Calculations on a substitutional F impurity at the O site paired with a substitutional Sc impurity at the Hf site in monoclinic hafnium(IV) oxide (P21/c) (charge -1, spin 1/2, on the O site with 3 Hf at a mean 2.08 Å, about C1 symmetry, nucleus: F with 1 Sc at 2.19 Å and 2 Hf at 2.19 to 2.23 Å, part of the defect, 2.19 Å from the atom with the most spin) with PBEsol on HSE06 geometries (remark: in a test radical the isotropic part was over 25% off the all-electron value) yield an isotropic ¹⁹F hyperfine coupling a of 8.65 MHz and an axial ¹⁹F hyperfine coupling b (A∥ = a + 2b) of 5.47 MHz.